Simulation summary

Within one-shot HSE06 on r²SCAN+rVV10 orbitals and geometries, a free-standing (112) film of 3 cation layers cut from tetragonal (P42/nmc) HfO2 (indexed on a 3.6 × 3.6 × 5.2 Å cell, bare, held to its symmetry) (remark: not checked against measurements; keeps its phase only while its symmetry is held; the k-mesh can miss a band edge) is found to have an electron affinity (from the bulk band edge, mean of both faces) of 0.98 eV.